Simulation summary

compound, symmetry, theory, polycrystalline shear modulus in the Voigt-Reuss-Hill approximation [GPa], VRH Young's modulus [GPa], Poisson's ratio (Hill), "hardness (Vickers, empirical estimate) [GPa]", isotropic aggregate V_P [km s⁻¹], polycrystalline transverse sound velocity [km s⁻¹]
AlIn₄P₂Sb₃, No. 44, PET-OMat-S (machine-learned potential), 23.54, 60.42, 0.283, 3.555, 3.977, 2.188